Simulation summary

According to r²SCAN, the N-decorated Σ19 (116)/[1-10] STGB in BCC W (interstitial solute, N/A = 3.23 nm⁻²) has a nearest-neighbour N–W spacing (minimum) of 2.04 Å, a Bader charge of the N solute of -1.52 e and a Δδ$_{n}$ (normal expansion, relative to clean GB) of 0.08 Å.